DFT results

## bilayer of GaSe-type Ga2SSe (S-Ga-Ga-Se from the bottom) on ZrS2 in AbC AbbA stacking, site order bottom to top, uppercase = anion, coherently strained layers
rev-vdW-DF2 results
remark: not checked against measurements
electrostatic potential step (vacuum above minus below): 290.5 mV
interlayer shear mode of rigid layers: 19.2 cm-1
interlayer breathing mode of rigid layers: 34.1 cm-1